Calculated properties

## SrFeO6I (P312), (11-20)-oriented surface, 5.2-Å-thick slab
hybrid DFT (HSE06) results
remark: not the ground state
ionization potential: 7.3 eV

## LaScO3 (P21/m), (001) surface, 6.4 Å film
HISS+SOC results
ionization potential: 6.7 eV

## CdZnO2 (Pna2_1), (100)-oriented surface, 11.8-Å-thick slab
DFT (r2SCAN) results
ionization potential: 5.6 eV

## Ga3NPSb (Cm), (010)-oriented surface, 7.5-Å-thick slab
r²SCAN+SOC results
ionization potential: 5.3 eV

## Rb2MgCl2I2 (I4/mmm), (100)-oriented surface, 12.7-Å-thick slab
mBEEF results
ionization potential: 5.8 eV

## Ba2AuP, slab cut parallel to the (110) plane, around 8 Å in thickness, indices relative to the ordered structure's axes, outermost P exchanged for As
TASK results
ionization potential: 2.6 eV

## K2CdGeO4 (I-4), (100)-oriented surface, 8.8-Å-thick slab
vdW-DF2 results
ionization potential: 6.0 eV

## Ba2MgAs2 (Cmc2_1), (100)-oriented surface, 4.5-Å-thick slab
HSE12s results
ionization potential: 2.7 eV

## MgPbSnSe3 (P3m1), (11-20) surface, 8.3 Å film
mTASK results
ionization potential: 4.8 eV

## MgZnSe2 (Pmn2_1), (100)-oriented surface, 6.1-Å-thick slab
HLE17 results
ionization potential: 7.2 eV

## CsICl6 (R-3m), (11-20)-oriented surface, 5.0-Å-thick slab
hybrid DFT (HSE06) results
ionization potential: 7.7 eV

## Hf3Pt2Se10 (C2/m), two-dimensional structure, 1-layer-thick film
r²SCAN+D3(BJ)+SOC results
ionization potential: 5.5 eV

## InAl3P2As2 (Cm), (010)-oriented surface, 6.0-Å-thick slab
r²SCAN+D3(BJ) results
ionization potential: 5.6 eV

## Pb2SnS3, slab cut parallel to the (100) plane, ~8 Å slab cut parallel to {110} of the cubic parent structure, with Hg occupying the outermost Pb sites
hybrid DFT (HSE06) results
ionization potential: 5.4 eV

## Ga2Al3Sb5 (I-4m2), (100)-oriented surface, 8.7-Å-thick slab
DFT (PBEsol) results
ionization potential: 4.7 eV

## LiBaP (P6_3/mmc), (11-20)-oriented surface, 6.7-Å-thick slab
WC results
ionization potential: 3.0 eV

## MgCd2Zn3S6 (P31m), (10-10)-oriented surface, 11.7-Å-thick slab
MGGAC results
ionization potential: 6.8 eV

## Ag2HfCl6 (P-31m), two-dimensional structure, 4-layer stack
r²SCAN+rVV10 results
ionization potential: 7.0 eV

## Sr5N2S2 (C2/m), (010) surface, 7.3 Å film
DFT (r2SCAN) results
ionization potential: 3.0 eV

## In5P2As3 (I-4m2), (100)-oriented surface, 6.4-Å-thick slab
hybrid DFT (HSE06) results
ionization potential: 5.4 eV

## Al3B2As5 (R3m), (11-20)-oriented surface, 3.7-Å-thick slab
hybrid DFT (HSE06) results
ionization potential: 5.8 eV

## In4Se3S (Pm), two-dimensional structure, 2-layer stack
r²SCAN+D3(BJ) results
remark: doubtful
ionization potential: 6.1 eV

## Si2CSn (Fmm2), (100)-oriented surface, 16.5-Å-thick slab
HISS results
ionization potential: 5.2 eV

## Ba2Sr2P2O (I4/mmm), (100) surface, 4.8 Å film
SG4 results
ionization potential: 2.2 eV

## CuGeO3, neutral Ge vacancy in a sheet, 30-atom cell
DFT (r2SCAN) results
remark: not the ground state; doubtful
ionization potential: 7.0 eV

## V4AlSe8 (F-43m), (001)-oriented surface, 10.1-Å-thick slab
hybrid DFT (HSE06) results
ionization potential: 6.3 eV

## Cs2Al2P2S (C2/m), (010) surface, 9.9 Å film
DFT-LDA results
ionization potential: 3.7 eV

## Sn3PtS8 (P2/m), sheet, 1 layer
HSE06+D3 results
ionization potential: 7.1 eV

## copper molybdate-III (P-1), (010)-oriented surface, 9.7-Å-thick slab
DFT (PBEsol) results
remark: not the ground state
ionization potential: 6.6 eV

## YAgS2 (C2), (100) surface, 16.6 Å film
DFT (PBEsol) results
ionization potential: 6.0 eV

## Cs2HOCl, slab cut parallel to the (010) plane, around 9 Å in thickness, indices relative to the ordered structure's axes, outermost Cs exchanged for Tl
HISS results
ionization potential: 5.8 eV

## CdHg4Se3Te2 (Imm2), (100)-oriented surface, 8.9-Å-thick slab
vdW-DF3-opt2 results
ionization potential: 5.3 eV